Calculated properties

## reaction Al(acac)(CH3)2* → Al(acac)(CH3)* + CH3* on Mo(111), acac: acetylacetonate
optB88-vdW//rev-vdW-DF2 results
remark: this method puts whole depositions too far uphill
reaction energy relative to isolated adsorbed species, without coadsorbate interactions: -0.60 eV

## dissociation step SiO(a) → O(a) + Si(a) on Ni2Si(100) (δ phase, Ni termination, b < a < c)
optB88-vdW//rev-vdW-DF2 results
remark: not checked against measurements; the surface itself rearranges
reaction energy relative to isolated adsorbed species, without coadsorbate interactions: 0.22 eV

## a-SiO2 (4.1 OH/nm²), reaction [C2H3O2]* + Ru(EtCp)(NC4H4) → EtCp* + [C2H3O2]Ru(NC4H4) (Ru(EtCp)(NC4H4) = (ethylcyclopentadienyl)(pyrrolyl)ruthenium) at a full inhibitor layer of acetic acid (bound by AcOH + OH* → C2H3O2* + H2O; 3.4 per nm²), lateral cell area: 1.45 nm²
HSE06-D3(BJ)//r2SCAN+rVV10 results
remark: not checked against measurements; one patch of a glass that a learned potential made; the slab has a lower form
reaction energy between isolated reactants and isolated products: 2.68 eV

## Mo(NH)Br3* dissociation to Mo(NH)Br2* and Br* on the Mo/N termination of β-Mo2N(001)
rev-vdW-DF2 results
remark: this method puts whole depositions too far uphill; the program warned about an electronic state
reaction energy relative to isolated adsorbed species, without coadsorbate interactions: -0.03 eV

## clean Ru(0001), reaction Hf(NO3)4 → HfN4O11* + O* (in which further bonds part too), lateral cell area: 1.01 nm²
RPBE//r2SCAN+rVV10 results
remark: not checked against measurements; other bonds change too
adsorbed-product state energy with respect to the isolated reactants: -3.63 eV

## the reaction HN(CH3)2* → N(CH3)2* + H* on W(110)
optB88-vdW//rev-vdW-DF2 results
remark: not checked against measurements
reaction energy relative to isolated adsorbed species, without coadsorbate interactions: -0.68 eV

## SiH3SiH2SiH2(ads) → SiH2SiH2(ads) + SiH3(ads) on C49-TiSi2(021) (Si termination, a < c < b)
rev-vdW-DF2 results
remark: not checked against measurements
reaction energy relative to isolated adsorbed species, without coadsorbate interactions: -1.41 eV

## 4H-SiC(0001) surface with each topmost Si atom terminated by one H atom, etch step (*C)2SiF2 + HF(g) + H2O(g) → (*C)SiF3 + *CH + H2O(g) (HF breaking the Si-C back bond, with H2O as the proton's relay; once the site has reacted with 1 HF), periodic slab with a lateral area of 0.98 nm²
r2SCAN+rVV10 results
remark: not checked against measurements; on the hexagonally stacked one of this polytype's two terraces; other bonds change too
ΔE_rxn with reactants and products at infinite separation: -0.97 eV
reaction energy before product desorption (relative to isolated reactants): -1.12 eV
desorption energy E_des of the volatile product: 0.16 eV

## C2H5* → CH3* + CH2* on the N-terminated ε-TaN(10-11) surface
RPBE//rev-vdW-DF2 results
remark: not checked against measurements
reaction energy relative to isolated adsorbed species, without coadsorbate interactions: -0.52 eV

## Al(CH3CH(CH2)CH3)(CH3O)(ad) dissociation to Al(CH3CH(CH2)CH3)(ad) + CH3O(ad) over Al3Ta(110) with Al termination
rev-vdW-DF2 results
remark: this method puts whole depositions too far uphill
reaction energy relative to isolated adsorbed species, without coadsorbate interactions: 0.61 eV

## adsorbed MoO2Cl2 + adsorbed H → adsorbed MoO2Cl + adsorbed HCl on Si-terminated Mo3Si(110)
RPBE//rev-vdW-DF2 results
remark: this method puts whole depositions too far uphill
reaction energy relative to isolated adsorbed species, without coadsorbate interactions: 0.14 eV

## hydroxylated monoclinic-phase HfO2 (-111), OH site density 2.3 per nm² terminal plus 2.3 per nm² bridging, reaction O-H* + HfCp(NMe2)3 → O-Hf(C5H5)(NMe2)2* + HNMe2 (first ligand exchange), 1.31 nm² slab cell
ωB97M-V//r2SCAN+rVV10 results
remark: not checked against measurements; other bonds change too
energy of the separated products relative to the separated reactants: -2.97 eV
energy of the adsorbed products relative to the separated reactants, before desorption: -2.61 eV